Calculated properties

At the r²SCAN level, NiAs-type NbS (NiAs-type starting geometry) shows a K0 of 188 GPa.